Calculated properties

pristine Mo(110), surface Mo atom (bonded to 10 Mo, and to N of the adsorbate; 0.1 Å above the adsorbate-free surface's top heavy atom) beside intact adsorbed NMe3, coverage 0.89 per nm² by r2SCAN+rVV10 → minimum bond distance r_min(Mo–Mo) 2.72 Å, d_max(Mo–Mo) 3.17 Å, distance from surface Mo to the bonded N atom of the adsorbate 2.40 Å